Simulation summary

formula	space group	method	remark	result
FrRb2SbTe4	I-42m, No. 121	hybrid DFT (HSE06)	-	volume 47.4 Å³ per atom
Cs2US4	I4/mmm	DFT-PBEsol	doubtful	orientationally averaged electronic relative permittivity ε_r,∞ 8.005; polarization-averaged long-wavelength refractive index 2.829